Simulation summary

According to hybrid DFT (HSE06), O substituting for N (next to 3 Mo and 3 V) in V3Mo5N8 in P-3m1 (1 in 16) has a substitution energy of -1.80 eV.